{"compound": "InSe", "system": "sheet, uniaxially strained in-plane by +1.6%, normal to a shortest lattice vector, remaining dimensions unchanged", "method": "PBEsol", "electron affinity [eV]": 4.4}